Calculated properties

## tetragonal Ac4ThP5 [I4/m]
r2SCAN+rVV10 results
mean Bader effective charge Q_B of Ac: 1.82 e
mean Bader effective charge Q_B of Th: 2.05 e
mean Bader effective charge Q_B of P: -1.87 e

## hexagonal Zr4InC2P [P-6m2]
DFT-r2SCAN results
mean Bader effective charge Q_B of Zr: 1.73 e
mean Bader effective charge Q_B of In: -0.98 e
mean Bader effective charge Q_B of C: -2.19 e
mean Bader effective charge Q_B of P: -1.58 e